## Sc₂Ge₂Se₂S₃ (P3m1)
rev-vdW-DF2 results
excess enthalpy over a mechanical mixture of P3̄m1 Sc₂Ge₂Se₅ and P3̄m1 Sc₂Ge₂S₅: 12.52 meV/atom